Calculated properties

formula; symmetry; case; functional; remark; result
Nb2Ru3Sn2; R3m, #160; [1-100], [11-20] shear strain component = +2.25%; HSE06; -; "mean distance to the nearest neighbour 2.645 Å; shortest distance from Nb to its first shell of neighbours 2.632 Å; longest distance from Nb to its first shell of neighbours 3.086 Å"
wolframite-type GaTaO4; -; biaxially strained by +1% in the (010) plane; r2SCAN; -; "energy relative to the unstrained cell 2.529 meV/atom; mean in-plane stress, positive in tension 3.804 GPa"
Ru5Ge2Si3; P2/m, #10; -; r2SCAN+rVV10; -; density of states within about 0.2 eV of the Fermi level 0.156 states/eV per atom
Cs2Cu2ZrTe4; P1, #1; -; SG4; doubtful; hole mass (harmonic mean over directions) 0.547 m_e